First-principles data

Calculations on CHOH adsorbed on Ru(10-15) precovered with 1.2 chd per nm² (1.69 nm² cell, chd: 1,3-cyclohexadiene) with rev-vdW-DF2 yield a shortest C–Ru bond length between adsorbate and surface of 2.05 Å, a C-H bond length of the adsorbed species of 1.11 Å, a C-O bond length of the adsorbed species of 1.39 Å and an O-H bond length of the adsorbed species of 0.99 Å.